Computed values

LiAlAsCl7 [No. 186]
functional: r²SCAN+D4
magnetic moment: 0.00 μ_B/atom

Rb2NiMnBr6 [No. 225]
functional: r²SCAN+U+rVV10
magnetic moment: 0.30 μ_B/atom

BiHg3Se4Cl [No. 186]
functional: r²SCAN+D4
magnetic moment: 0.00 μ_B/atom

Ca2CuO3 [No. 71]
functional: r²SCAN+rVV10
magnetic moment: 0.00 μ_B/atom

NbV2 [No. 227]
functional: r²SCAN
magnetic moment: 0.00 μ_B/atom

KMnCrSe2 [P42/mmc]
functional: r²SCAN
magnetic moment: 0.00 μ_B/atom

Sc5MnSi4 [No. 12]
functional: PBE
magnetic moment: 0.00 μ_B/atom

Cs2O [No. 60]
functional: PBE
magnetic moment: 0.00 μ_B/atom

AlSiSe3 [No. 148]
functional: r²SCAN+rVV10
magnetic moment: 0.00 μ_B/atom

CsCoF4 [P-62m]
functional: r²SCAN+U
magnetic moment: 0.00 μ_B/atom

Ca2FeZrO6 [P21/c]
functional: r²SCAN+U
remark: the magnetic order is undecided
magnetic moment: 0.40 μ_B/atom

VCl2 [Pnn2]
functional: r²SCAN+U+rVV10
magnetic moment: 0.00 μ_B/atom

BeGeN2 [No. 26]
functional: r²SCAN
magnetic moment: 0.00 μ_B/atom

ThSbO [C2/m]
functional: r²SCAN
magnetic moment: 0.00 μ_B/atom

KCuVSe3 [No. 63]
functional: r²SCAN
magnetic moment: 0.23 μ_B/atom

Li2MgS2 [No. 31]
functional: HSE06
magnetic moment: 0.00 μ_B/atom

Sc2Ir5GaB2 [P4/mbm]
functional: r²SCAN
magnetic moment: 0.00 μ_B/atom

MoNi6Rh2 [No. 162]
functional: PBE
magnetic moment: 0.10 μ_B/atom

MnPtGe2O6 [No. 65]
functional: r²SCAN
magnetic moment: 0.00 μ_B/atom

PtCuAl [P2/m]
functional: r²SCAN
magnetic moment: 0.00 μ_B/atom

LiSc2Al3 [No. 194]
functional: PBE
magnetic moment: 0.00 μ_B/atom

KAlSi3O8 [No. 8]
functional: r²SCAN0
magnetic moment: 0.00 μ_B/atom

Mn3AuN [No. 221]
functional: r²SCAN
remark: the magnetic order is undecided
magnetic moment: 2.20 μ_B/atom

Ni2MnNbO6 [P1]
functional: r²SCAN
magnetic moment: 0.00 μ_B/atom